Simulation summary

- Se3 Sr4 Te1 [Imma, no. 74]: HSE06 hybrid DFT energy per atom referenced to the P4/mmm atomic arrangement -1.359 meV atom⁻¹
- Cs1 Fr1 H2 Pt1 [I4mm, no. 107]: PET-MAD-S 1.6+D3(BJ) (machine-learned potential) energy per atom referenced to the P4/mmm atomic arrangement -5.926 meV atom⁻¹
- Ac1 Cl4 K1 [Fd-3m, no. 227]: HSE06 hybrid DFT energy per atom referenced to the P4/mmm atomic arrangement 38.58 meV atom⁻¹
- Co3GaAl2 [I4/mmm], I4/mmm order with 56% unlike pairs: WC (remark: doubtful: it includes the strain energy of another functional's geometry) energy per atom referenced to the P4/mmm atomic arrangement 1.915 meV atom⁻¹
- Hf1 Pt6 Y1 [Cmmm, no. 65], Cmmm-ordered: BEEF-vdW (remark: doubtful: it includes the strain energy of another functional's geometry) energy per atom referenced to the P4/mmm atomic arrangement 6.050 meV atom⁻¹
- Ga2 Y3 Zn1 [I4/mmm, no. 139], ordered I4/mmm structure with 56% unlike-atom pairs: PET-MAD-S 1.6 (machine-learned potential) energy per atom referenced to the P4/mmm atomic arrangement -13.83 meV atom⁻¹
- V3MoC4 [I4/mmm]: revTPSS (remark: doubtful: it includes the strain energy of another functional's geometry) energy per atom referenced to the P4/mmm atomic arrangement -6.903 meV atom⁻¹
- As1 Sb1 Sc2 [R-3m, no. 166]: AM05 (remark: doubtful: it includes the strain energy of another functional's geometry) energy per atom referenced to the P4/mmm atomic arrangement -52.36 meV atom⁻¹
- Mg1 Sr4 Zn3 [I41/amd, no. 141]: AM05 (remark: doubtful: it includes the strain energy of another functional's geometry) energy per atom referenced to the P4/mmm atomic arrangement -3.383 meV atom⁻¹
- Ag1 Pt6 Zr1 [Amm2, no. 38]: TM (remark: doubtful: it includes the strain energy of another functional's geometry) energy per atom referenced to the P4/mmm atomic arrangement 10.05 meV atom⁻¹
- Cu3 Ir1 Sc4 [I4/mmm, no. 139], ordered I4/mmm structure with 42% unlike-atom pairs: PET-MAD-S 1.6 (machine-learned potential) energy per atom referenced to the P4/mmm atomic arrangement 0.221 meV atom⁻¹
- Mo2 Nb1 Ta3 [I4/mmm, no. 139], ordered I4/mmm structure with 56% unlike-atom pairs: PET-OMAD-S (machine-learned potential) energy per atom referenced to the P4/mmm atomic arrangement 17.05 meV atom⁻¹
- Ca2 In9 La1 [I4/mmm, no. 139], ordered I4/mmm structure with 67% unlike-atom pairs: HSE06 hybrid DFT (remark: doubtful: it includes the strain energy of another functional's geometry) energy per atom referenced to the P4/mmm atomic arrangement 4.146 meV atom⁻¹
- Ag2 Al1 La1 Pb1 [I41/amd, no. 141]: N12 (remark: doubtful: it includes the strain energy of another functional's geometry) energy per atom referenced to the P4/mmm atomic arrangement -13.59 meV atom⁻¹
- Pd1 Ru3 Sc4 [Cmmm, no. 65]: DFT-LDA (remark: doubtful: it includes the strain energy of another functional's geometry) energy per atom referenced to the P4/mmm atomic arrangement -7.810 meV atom⁻¹
- Bi6 Ca1 Sr1 [Amm2, no. 38]: r2SCAN meta-GGA (remark: doubtful: it includes the strain energy of another functional's geometry) energy per atom referenced to the P4/mmm atomic arrangement -0.409 meV atom⁻¹